Task: estimate the DFT (r2SCAN) result for Sr8In3 (space group No. 2).
Answer: volume 40.9 Å³/atom

Task: estimate the an optimally tuned hybrid with spin-orbit coupling result for Na2ZnSiS4 (space group Pc).
Answer: calculated band gap 5.33 eV